Simulation summary

- InGaZnO$_4$ (amorphous, quench rate = 3 K/ps), O atom (bonded to 2 In, 1 Ga and 1 Zn; 3.57 Å from the defect) at interstitial H (charge -1; as a hydroxyl; nearest metals Ga at 2.6 Å, Ga at 2.6 Å, Zn at 3.1 Å, Zn at 3.1 Å and Zn at 3.2 Å): HSE06 on r2SCAN geometries (remark: such values missed their lab check; a learned potential made the glass; metals trap two of the electrons, and in HSE06 such forms are almost never as stable as charge +1; includes a lasting rearrangement of the glass) NQCC C_Q for ¹⁷O 2.55 MHz